Computed values

Q: What does MACE-MPA-0 (machine-learned potential) give for NbCrC₂ in P6̄m2?
A: The C44 is 113.1 GPa, the Poisson's ratio (Hill) is 0.336, the speed of sound (longitudinal, polycrystalline) is 8.033 km s⁻¹, the transverse sound velocity v_t of the polycrystalline aggregate is 3.994 km s⁻¹ and the elastic-constant Debye temperature T_D is 619.9 K.

Task: estimate the PBE result for cubic CaF₂ (-3% biaxial strain in the (001) plane) (remark: doubtful: it includes the strain energy of another functional's geometry).
Answer: energy difference ΔE with respect to the unstrained lattice 28.79 meV/atom

Task: estimate the LDA result for TiIn₂CoN₄ in P6̄m2.
Answer: density of states N(E) averaged over approximately E_F ± 0.2 eV 0.302 states/eV per atom, spin polarization near the Fermi level -59.19 % and maximum local spin moment 1.865 μB

Task: estimate the MACE-MPA-0 (machine-learned potential) result for Ni₉PtMn₂ in P4/mmm.
Answer: bulk modulus B_0 194 GPa

Task: estimate the PBEsol result for CuAlTi2O6 in R3 (-1.5% biaxial strain in the (0001) plane) (remark: without LO-TO splitting).
Answer: top zone-centre optical mode 728 cm⁻¹

Q: What does PBE give for NiMn₃Sb₃As₅ in Pm (remark: not the ground state)?
A: The density of states N(E) averaged over approximately E_F ± 0.4 eV is 0.569 states/eV per atom, the spin polarization near the Fermi level is -42.44 % and the maximum local spin moment is 1.138 μB.

Q: What does PBEsol give for TiSnPb₂O₆ in P4mm?
A: The bulk modulus B_0 is 122 GPa.

Task: estimate the PBE result for Be₃AlPBi₂ in P6̄m2 (at 2 GPa).
Answer: volume change -3.127 %

Q: What does HSE06+D3(BJ) give for ordered Ga₁.₅Al₀.₅NP in Cmm2 (remark: doubtful: the step to a band edge, which was taken from another method's bands, may not hold here)?
A: The calculated band gap is 0.41 eV.

Q: What does PBE give for AlCo in R3̄m (C2/m order)?
A: The calculated band gap is 0.00 eV.
In experiments on AlCo (Pm-3m), the band gap is 0 eV (metallic, no gap).

Task: estimate the SevenNet-l3i5 (machine-learned potential) result for Mo₃NbO₈ in C222.
Answer: atomic volume 14.0 Å3/atom

Task: estimate the r²SCAN result for hexagonal TaSi₂.
Answer: enthalpy of formation -0.46 eV/atom
Experiment gives it a formation enthalpy of -28 kcal/mol (298 K).